First-principles data

Calculations on an O atom (bonded to 2 In and 2 Zn; 2.59 Å from the defect) at interstitial H (charge -1; as a hydroxyl; nearest metals Zn at 2.5 Å, Zn at 2.6 Å, Zn at 2.6 Å, Zn at 2.6 Å and In at 2.7 Å) in amorphous In-Ga-Zn oxide (In:Ga:Zn = 1:1:2) with r2SCAN (remark: not checked against measurements; a learned potential made the glass; it may ionize in a larger cell; metals trap two of the electrons, and in HSE06 such forms are almost never as stable as charge +1; includes a lasting rearrangement of the glass; without the cell's charged background, about 0.2 eV higher per unit of positive charge; with the core hole its sign may differ) yield an initial-state ΔBE(O 1s) vs. the O mean in the defect-free film of -0.15 eV and a defect-induced initial-state shift in the O 1s binding energy of the same atom of 0.03 eV.
With PBEsol, we obtain for the band of the symmetric B-H stretch of BH2 bonded to two Si (one mode per cell) at the reacting site after the step B2H6(g) → BH3* + BH3(g) (at the two atoms of one dimer (bare Si and bare Si)) on Si0.25Ge0.75(001)-(2×1) with all other surface sites capped by H (slab model with a cell area of 2.5 nm²) (remark: not checked against measurements; the product may have lower forms) an IR band intensity per simulation cell (electric field along the surface normal) of 16 km/mol.
With PBEsol, we obtain for wurtzite-structure GaN containing 8.33 at.% magnesium and 8.33 at.% silicon relative to total cations ((0001) monodomain film, in-plane biaxial strain +2%, a single quasi-random Ga40Mg4Si4N48 configuration) (remark: not checked against measurements) a piezoelectric constant e33 of 1.06 C/m², a piezoelectric constant e31 of -0.25 C/m², a piezoelectric constant e15 of -0.19 C/m² and a piezoelectric modulus e31,f of a laterally clamped film of -0.53 C/m².
With r²SCAN-D4/SMD//B3LYP-D4, we obtain for the formation of CH3COOH and GeF(OH)2(OGeH3) from CH3C(O)OOH and GeF(OH)2(GeH3) in aqueous solution (1 M in pure H2O, no dissociation, no explicit solvent waters) (remark: checked against only a few measurements) a ΔG_rxn at 25 °C of -342.0 kJ/mol.
With optB86b-vdW on r²SCAN geometries, we obtain for an yttrium-on-silicon substitution (Y_Si) in trinickel silicide (#221) (remark: not checked against measurements) a solution energy of Y relative to bulk Y and bulk Si of 1.77 eV.
With r²SCAN + T-matrix, we obtain for La on C's site in 4H-SiC (P63mc) (4H polytype, hexagonal (h) C site, charge -1, La relaxed off the site) (remark: not checked against measurements; the defect's scattering is probably a little low; a charged defect's resonance can depend on the cell's size) a ν_res, lowest resonant scattering frequency of phonons, sharp or broad, from phase shifts of 3.4 THz.
Calculations on the phosphorus-fluorine pair (P_N–F_i) in gallium nitride (charge -1, Cs symmetry, local vibrational mode: the highest of 9, mostly of atoms other than the defect's F) with PBEsol at r²SCAN's lattice (remark: the structure may be metastable in r2SCAN) yield a harmonic frequency ω of 784 cm⁻¹.
Calculations on the reaction Mo(CH2CHCH2)Cp(CO)2* → Mo(cyclo[CCHCHCHCH])(CH2CHCH2)(CO)2* + H* on Mo(110) precovered with 11.4 O per nm² (1.75 nm² cell) with RPBE//rev-vdW-DF2 (remark: the layer rearranges into a higher form than its reference, and a lower one may exist; the layer has a lower arrangement that the search missed; the reactant is unbound in this method, so this means little) yield a barrier height from the adsorbed reactant to the transition state of 1.82 eV.
Calculations on a C atom (bonded to O and 2 C) of intact adsorbed acetylacetone (enol) on clean (0001) surface of hexagonal La2O3 (surface coverage 0.83 nm⁻²) with r²SCAN ΔSCF on r²SCAN+rVV10 geometries (remark: its lab check passed, but had no case like this; at best metastable, as a reacted form is lower; a little less sure, as it converged slowly) yield a C 1s binding energy (referenced to the vacuum level of the adsorbate-free surface, calibrated to one measured line) of 290.88 eV.
Calculations on the aqueous cleavage of the Si-Si bond of SiH(SiH3)2-SiH3 (a cluster model of silicon) by F⁻ (4 further explicit waters, etchant at 1 mol/L, associative path) with DLPNO-CCSD(T)/CBS//B3LYP-D4 plus ωB97M-V/SMD solvation (remark: this method missed its lab check) yield a free energy of activation ΔG_act (25 °C, max. rise from reactants or any prior minimum) of 124.1 kJ/mol and a log10 k (Eyring, per bond, k in s⁻¹, 25 °C, 1 M etchant) of -9.0.
With LAK on r²SCAN geometries, we obtain for an O atom (bonded to 3 Ga; 3.26 Å from the defect) at interstitial H (charge -1; as a hydroxyl; nearest metals Ga at 2.4 Å, Ga at 2.6 Å, Ga at 2.8 Å, Ga at 2.9 Å and Ga at 3.1 Å) in a-Ga-Zn-O (cation ratio Ga:Zn = 2:1) (remark: such values missed their lab check; a learned potential made the glass; metals trap two of the electrons) a ¹⁷O QCC (C_Q) of 4.88 MHz.
With r2SCAN, we obtain for YPt2Si2 (#139) (remark: the lattice has imaginary phonons at 295 K in one or more functionals) a lattice parameter c of 9.8207 Å.
With HSE06 on r²SCAN+rVV10 geometries, we obtain for a bilayer of BiTeCl (Te-Bi-Cl from the bottom) in AbC AbC stacking (stacking sequence read from the bottom up, capital letters denote anions) (remark: not checked against measurements) a calculated energy band gap of 1.45 eV.
With PBEsol on r²SCAN geometries, we obtain for an Be atom occupying an Ni site in amorphous Ni55W45 (arithmetic mean over sites) (remark: the same calculation in r2SCAN missed its lab check; a learned potential made the glass; only 2 sites gave a value; sites were chosen for an easy hop of the host's atom) an E_a(vacancy hop) − E_a(Ni self-hop), from barrier difference minus vacancy binding of 0.01 eV.
Calculations on the nitrogen-sodium pair (N_O–Na_Mg) in magnesium oxide (charge +4, Cs symmetry, local vibrational mode: the 2nd highest of 3) with RPBE at r²SCAN's lattice (remark: its lab check passed, but had no case like this) yield a harmonic frequency ω of 760 cm⁻¹.
Calculations on an O atom (of a hydroxyl; neighbours In at 2.25 Å (which has 6 O), In at 2.36 Å (6 O), In at 2.37 Å (4 O); H at 0.999 Å; 1.0 Å from the defect) at interstitial H (charge -1; as a hydroxyl; nearest metals In at 2.6 Å, In at 2.6 Å, In at 2.7 Å, Ga at 3.1 Å and In at 3.1 Å) in amorphous phase of In-Ga-Zn-O with 4:1:1 cation stoichiometry with LAK on r²SCAN geometries (remark: such values missed their lab check; a learned potential made the glass; metals trap two of the electrons, and in HSE06 such forms are almost never as stable as charge +1; includes a lasting rearrangement of the glass) yield a ¹⁷O QCC (C_Q) of -4.32 MHz and an electric-field-gradient (EFG) asymmetry η of 0.68.